Computed values

When Al1 Mg1 Sc1 Te4 in No. 82 is calculated with DFT-HSE06, the V/N is 35 Å3/atom.
When YTaN2O in Pmc21 is calculated with DFT-HSE06, the V/N is 13 Å3/atom.